r2SCAN+rVV10 gives KYTe2 in R-3m a density ρ of 4.54 g/cm3, an energy above the convex hull of competing phases of -161 meV per atom and a cohesive energy (E_coh) of 4.22 eV per atom. HSE06 hybrid DFT gives ordered Mg0.25Cd0.75S in P-43m a calculated minimum direct band gap of 2.70 eV. a hydrogen-like model (on r2SCAN's band mass) gives a Tl-for-Hg substitution (Tl_Hg) in ordered Hg0.25Zn0.75O in Pmn2_1 (remark: a hydrogen-like estimate) a donor CTL below the CB minimum of 0.01 eV and a depth ΔE of the deepest defect level from the closer of E_c and E_v of 0.01 eV. r2SCAN+rVV10 predicts that ordered PbSe0.75S0.25 in P4/mmm has a density ρ of 8.06 g/cm3, an energy above the convex hull of competing phases of 7 meV per atom and a cohesive energy (E_coh) of 3.61 eV per atom.